* all-amorphous Al₂O₃-on-SiO₂ stack, Si atom (bonded to 4 O at 1.56 to 1.77 Å; 2.6 Å from the defect's centre; 3.9 Å into the amorphous SiO2 from the interface) at an O vacancy (charge +2; 4.8 Å into the amorphous SiO2 from the interface) in a stack: r²SCAN ΔSCF on HSE06 geometries (remark: atoms' shifts narrowly missed their lab check; one small model of the interface; atoms move off their sites; the frozen core made Si's shifts 12% too large in test molecules) ΔEB(Si 2p) referenced to the average line position inside the a-SiO₂ layer without the defect 1.68 eV
* SiO2 on 4H-SiC(1-100), Si atom (bonded to 3 C at 1.89 to 1.97 Å and 1 Si at 2.59 Å; 1.9 Å from the defect's centre; 1.9 Å into the 4H-SiC from the interface) at a C vacancy (charge -2; 3.7 Å into the 4H-SiC from the interface) in a stack: r²SCAN ΔSCF on HSE06 geometries (remark: atoms' shifts narrowly missed their lab check; one small model of the interface; the frozen core made Si's shifts 12% too large in test molecules) Si 2p core-level shift relative to the same atom in the defect-free structure -2.02 eV
* SiO₂ over Si₃N₄, Si atom (bonded to 3 O at 1.61 to 1.65 Å and 1 Si at 2.43 Å; 1.3 Å from the defect's centre; 5.3 Å into the amorphous SiO2 from the other interface) at an O vacancy (charge 0; 5.2 Å into the amorphous SiO2 from the interface) in a stack: HSE06 ΔSCF (remark: atoms' shifts narrowly missed their lab check; one small model of the interface; the frozen core made Si's shifts 12% too large in test molecules; includes this model's interface dipole) ΔEB(Si 2p) referenced to the average line position inside the a-Si₃N₄ layer without the defect 0.88 eV
* Si₃N₄/Si(001) interface, Si atom (bonded to 4 N at 1.68 to 1.79 Å; 2.3 Å from the defect's centre; 1.0 Å into the amorphous Si3N4 from the interface) at interstitial H (charge +1; 0.4 Å into the Si from the interface) in a stack: PBEsol ΔSCF on HSE06 geometries (remark: atoms' shifts narrowly missed their lab check; one small model of the interface; the frozen core made Si's shifts 12% too large in test molecules; includes this model's interface dipole) Si 2p core-level binding-energy shift ΔEB from the average peak position inside the pristine silicon 2.51 eV, ΔE_init(Si 2p) relative to the mean binding energy inside the defect-free Si 1.28 eV, contribution of final-state effects to ΔEB(Si 2p), measured from the mean EB inside the Si without the defect 1.23 eV